Simulation summary

DFT (r2SCAN) predicts that monoclinic AlRhF8 (C2/m) has a formation energy per atom of -2.34 eV per atom.

DFT (r2SCAN) predicts that tetragonal Mn4SnSe2 (I4/mmm) has a formation energy per atom of -0.46 eV per atom.